DFT results

Q: What does r²SCAN give for SrV2P4O14 (P-1, no. 2)?
A: The computed widest gap near the Fermi level is 1.901 eV and the computed gap between filled and empty levels is 0.915 eV.

Q: What does PBEsol give for Mn2PtPd(110) (Pmmm, no. 47) (8.9 Å thick film) (remark: not the ground state)?
A: The density of states within about 0.2 eV of the Fermi level is 0.456 states/eV per atom and the spin polarisation near the Fermi level is -13.48 %.

Q: What does HSE06 give for Al6P5Sb(100) (C2, no. 5) (17.7 Å thick film)?
A: The mean distance to the nearest neighbour is 2.378 Å, the distance between the film's outermost nuclei is 16.17 Å and the shortest distance between two atoms is 2.327 Å.

Q: What does MACE-MPA-0 (machine-learned potential) give for ZrPt4Au4 (I4/mmm, no. 139)?
A: The volume is 17.0 Å³/atom.

Q: What does HSE06 give for the neutral Pd self-interstitial in Li2PdTeO6 (R3, no. 146) (cell size N_atoms = 40)?
A: The computed widest gap near the Fermi level is 1.834 eV and the computed gap between filled and empty levels is 0.819 eV.

Q: What does r²SCAN give for YSbS3(010) (P21/m, no. 11) (12.2 Å thick film)?
A: The computed smallest direct gap is 1.782 eV.

Q: What does PBEsol give for a neutral Cu vacancy defect (12-fold site) in Cu2Ge (P4/nmm, no. 129) (cell size N_atoms = 24)?
A: The density of states within about 0.4 eV of the Fermi level is 0.338 states/eV per atom.

Q: What does PBEsol give for a Co dopant on a Fe site (next to 1 Al and 13 Fe) in Fe8Al (I4/mmm, no. 139) (1/24 substitution)?
A: The density of states within about 0.4 eV of the Fermi level is 0.978 states/eV per atom, the spin polarisation near the Fermi level is 20.32 %, the net spin moment of the cell is 47.41 μB and the largest spin moment on one atom is 2.234 μB.